Simulation summary

[DFT (r2SCAN)] YCu2Al5 in #71: density = 4.37 g cm⁻³, energy relative to competing phases = 12 meV per atom, E_coh = 4.11 eV atom⁻¹, total density of states (TDOS) at EF = 0.27 per eV per atom
[DFT (r2SCAN)] Li8MgNi in #166: density = 1.19 g cm⁻³, energy relative to competing phases = 10 meV per atom, E_coh = 1.92 eV atom⁻¹, total density of states (TDOS) at EF = 0.49 per eV per atom
[DFT (r2SCAN)] ilmenite-type zinc metagermanate in #148: density = 6.25 g cm⁻³, energy relative to competing phases = 16 meV per atom, E_coh = 4.50 eV atom⁻¹
[DFT (r2SCAN)] Sn3V4O16 in C2/m: density = 4.36 g cm⁻³, energy relative to competing phases = 39 meV per atom, E_coh = 5.39 eV atom⁻¹
[r²SCAN+U] Bi2NiO6 in #150: density = 8.42 g cm⁻³, energy relative to competing phases = 82 meV per atom
[DFT (r2SCAN)] CoNiSb in #216: density = 8.26 g cm⁻³, energy relative to competing phases = 200 meV per atom, E_coh = 3.95 eV atom⁻¹, total density of states (TDOS) at EF = 0.85 per eV per atom
[r²SCAN+U] Na2FeAlO4 in #7: density = 3.08 g cm⁻³, energy relative to competing phases = 28 meV per atom
[r²SCAN+rVV10] BSb in F-43m: density = 6.14 g cm⁻³, E_coh = 4.25 eV atom⁻¹